Calculated properties

| formula | case | theory | remark | result |
|---|---|---|---|---|
| rearranged form of bare C54-TiSi2(001), after adsorbing 11.5 H per nm² | reaction 1/2 H2(g) → H(surface), 1.57 nm² supercell | rev-vdW-DF2//r2SCAN+rVV10 | not checked against measurements; a rebuilt layer, which a real surface needn't reach | mean reaction energy (from zero up to this coverage) -0.16 eV; mean reaction energy (from 7.7 per nm² up to this coverage) -0.12 eV |
| amorphous InGaZnO4 containing an H_i defect | charge: -1, geometry: hydroxyl, O–Ga: 1.91 Å, O–In: 2.21 Å, H to next O: 2.08 Å | r2SCAN | a learned potential made the glass; this method's wavenumbers just missed their lab check | harmonic O-H stretch wavenumber 3569 cm-1; O-H bond length 0.974 Å; Bader charge of H 0.61 e |
| alpha-quartz silica | Sn incorporated on the Si sublattice complexed with a missing O atom, charge +2, atom: Sn with 5 O at 1.88 to 2.44 Å, part of the defect | r2SCAN | - | Bader charge of Sn (ground state) 2.49 e |
| (0001) surface of ruthenium with all fcc hollow sites occupied by hydrogen atoms | (cyclopentadienyl)tris(dimethylamido)hafnium adsorbed, surface cell area 1.01 nm² | r2SCAN+rVV10 | not checked against measurements; a lower, reacted state exists | molecular adsorption energy (negative if bound) -1.04 eV |